Simulation summary

[PBEsol on rescaled r2SCAN geometries] cobalt metal (Co) [Fm-3m], Mn_Co-N_i pair, 108-site supercell (remark: not checked against measurements; the functionals find different magnetic states; only an order of magnitude, with no vibrational entropy): log10 of the equilibrium association constant K = [XY]/([X][Y]) in dilute solution at 100 °C (pair and free-solute concentrations per host atom) = 4.7, log10 of the equilibrium association constant K = [XY]/([X][Y]) in dilute solution at 400 °C (pair and free-solute concentrations per host atom) = 3.0
[PBEsol on rescaled r2SCAN geometries] ruthenium metal (Ru) [P6_3/mmc], Cl-N complex (off-center substitutional Cl at the Ru site, interstitial N), 96-site supercell (remark: not checked against measurements; may include binding to the vacancy beside Cl; the interaction reaches far, so further shells and periodic images may matter; only an order of magnitude, with no vibrational entropy): log10 of the equilibrium association constant K = [XY]/([X][Y]) in dilute solution at 100 °C (pair and free-solute concentrations per host atom) = 14.5, log10 of the equilibrium association constant K = [XY]/([X][Y]) in dilute solution at 400 °C (pair and free-solute concentrations per host atom) = 8.3
[RPBE on rescaled r2SCAN geometries] Mo [Im-3m], N-P pair (interstitial N and P on Mo's site), 108-site supercell (remark: not checked against measurements; the interaction reaches far, so further shells and periodic images may matter; only an order of magnitude, with no vibrational entropy): log10 of the equilibrium association constant K = [XY]/([X][Y]) in dilute solution at 100 °C (pair and free-solute concentrations per host atom) = 8.5, log10 of the equilibrium association constant K = [XY]/([X][Y]) in dilute solution at 400 °C (pair and free-solute concentrations per host atom) = 4.9
[r2SCAN meta-GGA] iridium (Ir) [Fm-3m], Mn_Ir-H_i pair, 108-site supercell (remark: not checked against measurements; only an order of magnitude, with no vibrational entropy): log10 of the equilibrium association constant K = [XY]/([X][Y]) in dilute solution at 100 °C (pair and free-solute concentrations per host atom) = 3.1, log10 of the equilibrium association constant K = [XY]/([X][Y]) in dilute solution at 400 °C (pair and free-solute concentrations per host atom) = 2.3
[RPBE on rescaled r2SCAN geometries] Cu [Fm-3m], Ni-N pair (Ni on Cu's site and interstitial N), 108-site supercell (remark: not checked against measurements; only an order of magnitude, with no vibrational entropy): log10 of the equilibrium association constant K = [XY]/([X][Y]) in dilute solution at 100 °C (pair and free-solute concentrations per host atom) = 5.2, log10 of the equilibrium association constant K = [XY]/([X][Y]) in dilute solution at 400 °C (pair and free-solute concentrations per host atom) = 3.2